Simulation summary

1. ScPd6Sb in P4/mmm, no. 123, Ga dopant on a Sb site, 1 in 4: r²SCAN+SOC density of states within about 0.4 eV of the Fermi level 0.415 states/eV per atom
2. Nb3Te4 in P63/m, no. 176, Br dopant on a Te site (6-fold site), 1 in 16: r2SCAN density of states within about 0.4 eV of the Fermi level 0.387 states/eV per atom